Calculated properties

C diffusion into the Mo(111) surface, C coverage 1.9 atoms/nm², from the most stable surface site to the most stable subsurface site up to 2.15 Å deep / BEEF-vdW on rescaled rev-vdW-DF2 geometries (remark: the same calculation in rev-vdW-DF2 missed its lab check) / overall barrier (without zero-point energy): 2.36 eV
hydrogen diffusion toward the stepped Rh(211) surface from below, 11 H adatoms per cell (15.5 per nm²), the least tightly bound one going from its lowest-energy absorbed state 2.15–4.3 Å deep to the lowest-energy one up to 2.15 Å deep, the rest staying on the surface / rev-vdW-DF2 (remark: not checked against measurements) / overall barrier (without zero-point energy): 0.37 eV / zero-point correction to the barrier: 0.08 eV / rate prefactor (300 °C): 5.9e+12 s⁻¹
inward transport of H at the Al-terminated γ-TiAl(110) surface, indices of the four-atom cell, 1.5 H atoms/nm², from its most stable site up to 2.15 Å deep to that 2.15 to 5 Å deep / RPBE on rescaled rev-vdW-DF2 geometries (remark: not checked against measurements) / overall barrier (without zero-point energy): 0.44 eV
α-cristobalite SiO2(101) with 4.9 single silanols per nm², reaction O-MoCl4* + iPrOH → O-MoCl3(OiPr)* + HCl (co-reactant's ligand exchange; following O-H* + MoCl5 → O-MoCl4* + HCl; the grafted Mo is bonded to one O of the surface), 1.63 nm² cell / HSE06-D3(BJ)//r2SCAN+rVV10 (remark: r2SCAN+rVV10 missed its lab check on barriers; the path ends above the lowest product, and the step's own rise may be far lower) / overall barrier (largest rise from any state to a later one, desorption included): 1.21 eV